DFT results

At the r²SCAN level, the (211) facet of Sr3SiO5 (tristrontium silicate) in P4/ncc, No. 130 shows a surface energy of 1.20 J/m2. According to r²SCAN, a NaYPd6B(331) slab in F-43m, No. 216 has a surface energy of 1.55 J/m2. At the r²SCAN level, the (331) surface of La2Zr2O7 in Fd-3m (another cut) shows a surface energy of 1.26 J/m2. According to r2SCAN+rVV10, a RaNbO3(20-21) slab in P63/mmc, No. 194 has a surface energy of 1.31 J/m2. At the r²SCAN level, a FeRh3(100) slab in Pm-3m, No. 221 shows a surface energy of 2.51 J/m2. At the r²SCAN level, the (010) surface of Ag7Hg(AsO4)(SO4)Te2 in P21 shows a surface energy of 0.38 J/m2. At the r²SCAN level, a Li2HgAl2S5(111) slab in C2, No. 5 shows a surface energy of 0.56 J/m2. At the r²SCAN level, the (105) surface of Zr2O in I41/amd shows a surface energy of 1.94 J/m2.